[DFT (PBEsol)] BaYCuS3 (space group #63): calculated electronic band gap = 1.01 eV
[HSE06 hybrid DFT] CsNa2As (space group #166): calculated electronic band gap = 0.64 eV
[DFT (PBEsol)] Cs3RbTe2 (space group #115), -1.5% biaxial strain parallel to (001): calculated electronic band gap = 1.80 eV
[HSE06 hybrid DFT] Ta3W2Cu (space group P4/mmm): calculated electronic band gap = 0.00 eV
[DFT (PBEsol)] ZrPt2 (space group Immm), on the lattice of NbPt2: calculated electronic band gap = 0.00 eV
[PBE0-1/3] Zn2STe (space group #160): calculated electronic band gap = 2.47 eV; vs observed: ZnS0.5Te0.5 (alloy): band gap = 2.36 eV
[r2SCAN meta-GGA] B4P2AsSb (space group P-4m2), -4.5% uniaxial strain along [001]: calculated electronic band gap = 0.52 eV
[HSE06 hybrid DFT] Hg2Zn3Se4Te (space group R3m), -0.5% biaxial strain in the (0001) plane: calculated electronic band gap = 0.64 eV
[HSE06 hybrid DFT] Fe2Al (space group I4/mmm) (remark: doubtful: it relaxed to a cell whose proportions differ from the given one's by over 8%): calculated electronic band gap = 0.00 eV
[HSE06 hybrid DFT] Cs2SiAsP (space group #46): calculated electronic band gap = 1.89 eV
[HSE06 hybrid DFT] LiSrAs (space group P4/nmm), on the lattice of LiSrP: calculated electronic band gap = 1.31 eV
[DFT (PBEsol)] TiCu4ZnAl2 (space group #123): calculated electronic band gap = 0.00 eV
[N12] Ta2Al (space group #69), using the Mo2Al cell parameters: calculated electronic band gap = 0.00 eV; vs observed: unstrained Ta2Al (P42/mnm): band gap = 0 eV (metallic, no gap)
[evGW0@PBEsol] RbNaZn2As2 (space group #164), using the RbNaZn2P2 cell parameters: calculated electronic band gap = 1.25 eV
[rMS-RPBEl] α-gallium mononitride, -1.2% uniaxial strain parallel to [11-20]: calculated electronic band gap = 1.84 eV; vs observed: unstrained GaN (2H, P63mc): band gap = 3.39 eV (300 K)
[HSE12s] MgP2O6 (space group P-31m), on the lattice of MgAs2O6: calculated electronic band gap = 6.10 eV
[HISS] TiTaGaC (space group #164), +3% (0001) biaxial strain, out-of-plane dimension fixed: calculated electronic band gap = 0.00 eV
[HSE06 hybrid DFT] Ga4N3As (space group #156), +3% uniaxial strain parallel to [1-100]: calculated electronic band gap = 0.00 eV
[DFT-LDA] ZnHg7SSe7 (space group #156): calculated electronic band gap = 0.00 eV
[HSE06 hybrid DFT] HfSnO4 (space group #15): calculated electronic band gap = 4.92 eV
[LDA (VWN)] hcp aluminium, -1.6% uniaxial strain parallel to [0001]: calculated electronic band gap = 0.00 eV; vs observed: unstrained Al (Fm-3m): band gap = 0 eV (a metal, no gap)
[MS-B86bl] calcium aluminum silicon nitride (space group #4): calculated electronic band gap = 3.73 eV; vs observed: CaAlSiN3 (orthorhombic, Cmc21): band gap = 4.91 eV
[CAM-B3LYP] RbCuTe (space group #187), using the KCuTe cell parameters: calculated electronic band gap = 4.38 eV
[r2SCAN meta-GGA] Cu5Ag (space group P-6m2): calculated electronic band gap = 0.00 eV
[HSE06 hybrid DFT] Zn2Si (space group #225), +1% biaxial strain parallel to (001): calculated electronic band gap = 0.00 eV
[HSE06 hybrid DFT] half-Heusler ScPtSb, -3% biaxial strain parallel to (110): calculated electronic band gap = 0.73 eV
[DFT-LDA] RuIn2 (space group #123): calculated electronic band gap = 0.00 eV
[MS2] Sc2SeS (space group #160): calculated electronic band gap = 0.00 eV
[PBE0] TeBiBr (space group #156): calculated electronic band gap = 2.44 eV; vs observed: band gap = 0.6 eV (CdI2 type, approximate value)
[DFT-LDA] LaIrPt (space group #74), using the LaIrNi cell parameters: calculated electronic band gap = 0.00 eV
[PBEsol+D3] Al3NP2 (space group #115), +1.5% uniaxial strain parallel to [001]: calculated electronic band gap = 0.23 eV
[HSE06 hybrid DFT] SnGeSi6 (space group #6): calculated electronic band gap = 0.44 eV